DFT results

zinc blende GaAs, gallium-nitrogen pair (Ga$_{As}$–N$_{As}$), charge +1, spin 1/2, about C1 symmetry, nucleus: As with 4 Ga at 2.45 to 2.47 Å, 3.83 Å from the atom with the most spin by r2SCAN on HSE06 geometries (remark: the isotropic part lacks core polarization; in a test radical the isotropic part was over 25% off the all-electron value) -> A$_{iso}$(⁷⁵As) 36.3 MHz, ⁷⁵As anisotropic HFCC (A∥ − A$_{iso}$)/2 17.1 MHz